HgLu2S4 [Fd-3m, No. 227] | HSE06@PBE | calculated min. direct gap 1.312 eV
Sn2Si4C5Ge [Pm], +2.4% uniaxial strain along [100], other dimensions held | PBEsol | N(E) within ~0.4 eV of E_F 0.101 states/eV per atom | energy relative to the unstrained structure 5.645 meV per atom | uniaxial stress σ (positive in tension) 5.745 GPa